With HISS, we obtain for a vacancy–W defect pair ($\mathrm{V_{Hf}}$–$\mathrm{W_{Hf}}$) in monoclinic HfO$_{2}$ (spin magnetic moments of 0 and 1 μB in charge states -2 and -3, respectively) a mass-weighted displacement ΔQ between the charge states (-2/-3) of 1.87 amu^½ Å and a largest displacement of an atom between the charge states (-2/-3) of 0.16 Å.
Calculations on Al substituting for C ($\mathrm{Al_{C}}$) in 4H-SiC (space group P6$_{3}$mc, hexagonal) (C(h) site, total magnetization 2 μ_B (q = +1) and 1 μ_B (q = 0)) with HSE06 (remark: the same atoms are lower as another defect; the spin is unsure) yield a mass-weighted displacement ΔQ between the charge states (+1/0) of 0.86 amu^½ Å and a largest displacement of an atom between the charge states (+1/0) of 0.08 Å.
With DD-r²SCAN, we obtain for the S vacancy ($\mathrm{V_{S}}$) in 2H-MoS$_{2}$ (spin magnetic moments of 0 and 1 μB in charge states 0 and -1, respectively) (remark: may be a broken-symmetry spin state) a mass-weighted displacement ΔQ between the charge states (0/-1) of 1.26 amu^½ Å and a largest displacement of an atom between the charge states (0/-1) of 0.07 Å.
Calculations on a vacancy–vacancy defect pair ($\mathrm{V_{N}}$–$\mathrm{V_{Al}}$) in AlN (spin magnetic moments of 0 and 1 μB in charge states 0 and -1, respectively) with HISS yield a mass-weighted displacement ΔQ between the charge states (0/-1) of 3.14 amu^½ Å and a largest displacement of an atom between the charge states (0/-1) of 0.42 Å.